- β-Si3N4 (P63/m), P on N's site, on the N site with 3 Si neighbours at a mean 1.73 Å, net spin 1 μB at charge +1 and 0 μB at charge 0, in a metastable form at charge 0: r2SCAN meta-GGA (remark: one charge is never the lowest (negative U); such energies were too low in their lab check) E_em for electron capture at q = +1 (vertical, if radiative) 2.76 eV, vertical photoionisation energy for electron release from charge state 0 4.24 eV, vertical emission energy for radiative hole capture at charge state 0 0.75 eV, vertical optical ionization energy, hole to the valence band, initial charge state +1 2.23 eV
- baddeleyite-type hafnium oxide, Hf interstitial, net spin 1 μB at charge +1 and 0 μB at charge 0, in a metastable form at charge +1: HSE06 hybrid DFT (remark: the host also self-traps holes; such energies were too low in their lab check) vertical emission energy for radiative hole capture at charge state 0 3.88 eV, vertical optical ionization energy, hole to the valence band, initial charge state +1 5.36 eV